Simulation summary

Task: estimate the MACE-MPA-0 (machine-learned potential) result for YCuMnGe2 in No. 119 (-1.5% [110] uniaxial strain).
Answer: energy relative to the unstrained cell 1.621 meV/atom and uniaxial stress, positive in tension -2.004 GPa

Task: estimate the r2SCAN meta-GGA result for ScBi2SbS6 in No. 1 (-1.2% [001] uniaxial strain).
Answer: energy relative to the unstrained cell 0.540 meV/atom and uniaxial stress, positive in tension -0.564 GPa

Q: What does r2SCAN meta-GGA give for Co4Al3Ge in No. 123 ((001)-plane biaxial strain: -3%) (remark: doubtful)?
A: The energy relative to the unstrained cell is 20.09 meV/atom and the mean in-plane stress, positive in tension is -9.581 GPa.

Task: estimate the DFT-LDA result for Ga5AlP4As2 in No. 156 (-1% [11-20] uniaxial strain).
Answer: energy relative to the unstrained cell 0.824 meV/atom and uniaxial stress, positive in tension -1.287 GPa